Computed values

Formula & Symmetry & System & Functional & Remark & γ$_{surf}$ [J/m^2] \\
\hline
Fe2PtPd & P4/mmm & (110) surface, 9.5 Å film & GAM & doubtful: it includes the strain energy of another functional's geometry & 1.8 \\
GaAl2B2As5 & R3m & (11-20) surface, 3.8 Å film & PET-OMat-S+D3(BJ) (machine-learned potential) & - & 0.6 \\
BeZnTe$_2$(010) surface & Pna2$_1$ & 16.5 Å thick film & PBEsol & - & 0.4 \\
Ti5Te4 & I4/m & (101) surface, 6.9 Å film & PBEsol & - & 1.3 \\
CsSrBiBr6 & P312 & (11-20) surface, 3.8 Å film & r2SCAN & - & 0.2 \\
LaPtAlSi$_2$(100) surface & I4mm & 10.9 Å thick film & rev-vdW-DF2 & doubtful: it includes the strain energy of another functional's geometry & 1.2 \\
Ni2CuAl3 & P4/mmm & (110) surface, 8.2 Å film & PBEsol & - & 1.6 \\
NbSn$_2$(101) surface & I4/mcm & 4.3 Å thick film & optPBE-vdW & doubtful: it includes the strain energy of another functional's geometry & 0.9 \\
ScNbO$_4$ (scandium niobate) & C2/c & (010) facet, 10.5 Å thick film & HSE06 & doubtful: the cells may differ in a second way, such as a distortion that only some of them made, so their differences needn't come from the stated change & 1.0 \\
ZnSn$_4$(110) surface & Ccce & 11.3 Å thick film & SG4 & doubtful: it includes the strain energy of another functional's geometry & 0.5 \\
La3IrNi2Sn3 & P-62m & (10-10) surface, 6.4 Å film & r2SCAN+rVV10 & - & 1.3 \\
MnFe3Ni2 & P4mm & (110) surface, 6.0 Å film & MEAM (force field) & - & 2.0 \\
Mg$_2$NiSi(10$\bar{1}$0) surface & P6$_3$/mmc & 10.6 Å thick film & LDA & doubtful: it includes the strain energy of another functional's geometry & 1.6 \\
Y$_2$ScZn(110) surface & P4mm & 7.3 Å thick film & r2SCAN & - & 1.1 \\
In3Ga2PSb4 & Imm2 & (100) surface, 4.4 Å film & HSE06 & doubtful: it includes the strain energy of another functional's geometry & 0.4 \\
CaTi2N3 & Immm & (100) surface, 9.9 Å film & PET-MAD-S 1.6 (machine-learned potential) & - & 1.7 \\
Fe$_5$PtPdNi$_3$(110) surface & P4mm & 7.3 Å thick film & r2SCAN & doubtful: it includes the strain energy of another functional's geometry & 2.2 \\
MnNiN$_2$(110) surface & I$\bar{4}$2d & 4.5 Å thick film & MACE-MPA-0 (machine-learned potential) & - & 0.8 \\
RhNiP(10$\bar{1}$0) surface & P$\bar{6}$2m & 15.3 Å thick film & PBEsol & - & 1.8 \\
TaNi7As2 & I4/mmm & (100) surface, 3.7 Å film & PBEsol & - & 1.9 \\
ordered Ba$_{0.5}$Ca$_{0.5}$Au(110) surface & P4/mmm & 10.6 Å thick film & PBEsol & - & 0.6 \\
LaZn2In & Pmma & (001) surface, 23.0 Å film & LDA & doubtful: it includes the strain energy of another functional's geometry & 0.8 \\
WVO4 & Pmn21 & (100) surface, 5.6 Å film & PET-OMat-S (machine-learned potential) & - & 1.7 \\
SrIr2In2 & P4/nmm & (100) surface, 4.5 Å film & HSE06 & doubtful: it includes the strain energy of another functional's geometry & 0.7 \\